First-principles data

Co2Fe2Ge (R-3m), (0001) facet, slab thickness = 8.2 Å by LDA → work function 4.40 eV
Pt3Ag2, (0001) film, about 12 Å thick, with Cu for the outermost Pt by rev-vdW-DF2 (remark: doubtful) → work function 4.88 eV
Y4Al2O (I4/mmm), (100) surface, 9.1 Å film by SOGGA → work function 2.94 eV
rock-salt cerium antimonide, (110) facet, slab thickness = 11.1 Å by PBEsol → work function 3.33 eV
Ta2NiS6, V_Ta⁰ defect in a sheet, cell size N_atoms = 27 by PBEsol (remark: doubtful) → work function 5.15 eV
Cd2SSe (I41/amd), (110) facet, slab thickness = 5.9 Å by r²SCAN → work function 5.02 eV
Mg5Rh6Bi, (010) film, about 13 Å thick ({110} on the underlying cubic axes) by LDA → work function 4.49 eV
IrTaCa (P4/nmm), (101) facet, slab thickness = 15.0 Å by optPBE-vdW → work function 3.96 eV
SnCu2P2 (P-3m1), (10-11) facet, slab thickness = 5.9 Å by LDA → work function 5.00 eV
MgLa2Ga2, (100) film, about 8 Å thick (on the ordered crystal's own axes), with Al for the outermost Ga by HSE06 → work function 2.99 eV
Au2Sr2Sb (Immm), (010) facet, slab thickness = 9.9 Å by HSE06 → work function 3.54 eV
Mo4NbTi (Cmmm), (010) facet, slab thickness = 14.3 Å by PBEsol → work function 4.04 eV
NbTaSc2Ge2 (P-4m2), (001) facet, slab thickness = 7.4 Å by LDA → work function 2.84 eV
PbRhZrLi (F-43m), (110) facet, slab thickness = 13.7 Å by rMS-RPBEl → work function 3.00 eV
ZnLaSi (I41md), (110) facet, slab thickness = 4.5 Å by r²SCAN → work function 3.10 eV
Nb4C2SiGe (P-6m2), (11-20) surface, 4.8 Å film by HISS → work function 4.14 eV
CoRu4Mo (P-6m2), (11-20) facet, slab thickness = 4.0 Å by HSE06 (remark: doubtful) → work function 4.15 eV
Sc5SeS5 (P-1), (010) facet, slab thickness = 10.9 Å by HSE06 (remark: doubtful) → work function 3.27 eV
Ru4RhNi (P3m1), (11-20) surface, 4.0 Å film by HSE06 → work function 4.35 eV
ScNiP (Pnma), (100) surface, 6.3 Å film by r²SCAN → work function 4.52 eV
Zn3Ni2Pd2 (R-3m), (10-11) facet, slab thickness = 7.0 Å by r²SCAN → work function 4.25 eV
Ga2WHf2 (P4/mbm), (100) facet, slab thickness = 10.3 Å by v2-sregTM → work function 4.21 eV
RhLaSr2 (R3m), (11-20) facet, slab thickness = 10.4 Å by LDA → work function 2.69 eV
LiScPdSn (F-43m), (110) surface, 9.1 Å film by MGGAC → work function 2.77 eV
GaTi (I41/amd), (001) facet, slab thickness = 14.4 Å by r²SCAN → work function 3.69 eV
InCuLa (P-62m), (10-10) facet, slab thickness = 6.4 Å by PBEsol → work function 2.75 eV
NiAs-type niobium monosulfide (P63/mmc), (11-20) facet, slab thickness = 4.9 Å by PBEsol → work function 3.77 eV
V2NAs (P63/mmc), (11-20) facet, slab thickness = 6.1 Å by r²SCAN → work function 4.54 eV
Sc4HfRu (P4/mmm), (110) surface, 4.5 Å film by HSE06 → work function 3.31 eV
Sn3NbS8 (C2/m), isolated sheet, N = 2 layers by BEEF-vdW (remark: doubtful: the cells may differ in a second way, such as a distortion that only some of them made, so their differences needn't come from the stated change) → work function 5.98 eV
Au3Pt (P-6m2), (11-20) facet, slab thickness = 4.2 Å by HSE06 → work function 4.93 eV
SnNi2As (Pmmn), (001) facet, slab thickness = 19.5 Å by r²SCAN → work function 4.50 eV